Simulation summary

At the RPBE//r2SCAN+rVV10 level, a neutral As atom on Ge's site in Cl-covered Ge(110) (1.36 nm² cell) (remark: r2SCAN+rVV10 missed its lab check; includes the strain of a crowded layer; its electronic state is in doubt) shows an energy change on moving the atom from the sixth layer to the third layer of -0.19 eV.